Simulation summary

compound & case & theory & remark & ¹⁷O QCC (C_Q) [MHz] & quadrupolar asymmetry parameter ηQ \\
\hline
amorphous InGaZnO4 (cooled at 3 K/ps) & O atom (bonded to 2 Ga and 1 Zn; 3.94 Å from the defect) at an O vacancy (charge +2; the missing O was bonded to 1 In, 1 Ga and 2 Zn; nearest metals Zn at 2.1 Å, Zn at 2.2 Å, Ga at 2.2 Å, In at 2.3 Å and Ga at 2.9 Å) & r²SCAN & such values missed their lab check; a learned potential made the glass & -4.53 & 0.67 \\